Simulation summary

At the r²SCAN level, Se at the As position in zinc-blende aluminum arsenide [No. 216] (net charge +1 e) shows a distance from Se to Al (the 4 nearest Al) of 2.55 Å and a stretching force constant between Se and Al (the 4 nearest Al) of 2.8 eV/Å².